First-principles data

crystal  system  theory  remark  result
polar-oriented GaN with Si3N4 overlayers  Si dangling bond (backed by three N) (charge 0; spin moment 1 μB; 1.0 Å into the amorphous Si3N4 from the interface at the N face (000-1) of GaN; nearest its centre are Si at 0.0 Å, N at 1.8 Å and N at 1.8 Å) in a stack  PBEsol on HSE06 geometries  atoms' shifts narrowly missed their lab check; one small model of the interface  defect-induced initial-state Ga 2p binding-energy shift averaged over 2 atoms 3.1 Å from the defect center -0.01 eV; defect-induced Si 2p core-level binding-energy shift without final-state effects, for an individual atom 3.2 Å from the defect centre -0.01 eV; defect-induced Si 2p core-level binding-energy shift without final-state effects, for an individual atom 3.3 Å from the defect centre -0.02 eV; defect-induced N 1s core-level binding-energy shift without final-state effects, for an individual atom 3.5 Å from the defect centre 0.02 eV; defect-induced initial-state N 1s binding-energy shift averaged over 2 atoms 3.6 Å from the defect center 0.00 eV
SiO2 on the polar faces of GaN  Ga dangling bond (backed by three N) (charge 0; spin moment 1 μB; 0.7 Å into the GaN from the interface at the Ga face (0001) of GaN; nearest its centre are Ga at 0.0 Å, N at 2.0 Å and N at 2.0 Å) in a stack  PBEsol on HSE06 geometries  atoms' shifts narrowly missed their lab check; one small model of the interface  defect-induced Ga 2p core-level binding-energy shift without final-state effects, for an individual atom 0.0 Å from the defect centre 0.34 eV; defect-induced N 1s core-level binding energy shift (initial-state approximation, mean of 2 atoms at 2.0 Å from the defect centre, lower-valued of 2 groups there) 0.08 eV; initial-state N 1s BE shift due to the defect for the atom with the higher of 2 distinct values 2.0 Å from its center 0.14 eV; defect-induced initial-state Ga 2p binding-energy shift averaged over 5 atoms 3.1 Å from the defect center 0.02 eV; defect-induced O 1s core-level binding-energy shift without final-state effects, for an individual atom 3.1 Å from the defect centre 0.05 eV; defect-induced Ga 2p core-level binding energy shift (initial-state approximation, mean of 2 atoms at 3.2 Å from the defect centre, lower-valued of 2 groups there) 0.02 eV